1. CdAu2GeS4 (No. 33): G0W0 from r2SCAN, with spin-orbit coupling where it matters, at 300 K conduction-band density of states mass from G₀W₀ 0.75 m₀
2. Ag2CdSiS4 (Pna21): G0W0 from r2SCAN, with spin-orbit coupling where it matters, at 300 K conduction-band density of states mass from G₀W₀ 0.22 m₀